{"formula": "ordered La3Zn1.5Cd0.5", "sg": "Amm2", "xc": "r²SCAN", "energy of formation [eV per atom]": -0.26}
{"formula": "TiTa4NbC6", "sg": "P3m1", "xc": "PBEsol", "energy of formation [eV per atom]": -0.73}
{"formula": "CdAl2Te4", "sg": "I422", "xc": "AM05", "remark": "doubtful: it includes the strain energy of another functional's geometry", "energy of formation [eV per atom]": -0.21}
{"formula": "HgS", "sg": "P4_2/mnm", "experiment": "HgS (P3121): formation enthalpy -58.2 kJ/mol (298 K, red form)", "xc": "vdW-DF3-opt2", "energy of formation [eV per atom]": -0.15}
{"formula": "Cr3N2", "sg": "R-3m", "xc": "r²SCAN+rVV10", "energy of formation [eV per atom]": -0.46}
{"formula": "ScZrIn6", "sg": "P4/mmm", "xc": "r²SCAN", "energy of formation [eV per atom]": -0.35}
{"formula": "CaSnP2O8", "sg": "C2/m", "xc": "HSE06", "energy of formation [eV per atom]": -2.44}
{"formula": "Sr4GeTeI2", "sg": "P2/m", "xc": "PBEsol+D3(BJ)", "energy of formation [eV per atom]": -1.48}
{"formula": "ordered In0.75Ga0.25N", "sg": "P-43m", "xc": "LDA", "remark": "doubtful: it includes the strain energy of another functional's geometry", "energy of formation [eV per atom]": -0.27}
{"formula": "HfZrTi2Si4", "sg": "Pm", "xc": "PBEsol", "energy of formation [eV per atom]": -0.90}
{"formula": "LiYPdPb", "sg": "F-43m", "xc": "LDA", "energy of formation [eV per atom]": -0.75}
{"formula": "Sr2LuBiO6", "sg": "Fm-3m", "xc": "r²SCAN+D3(BJ)", "energy of formation [eV per atom]": -2.66}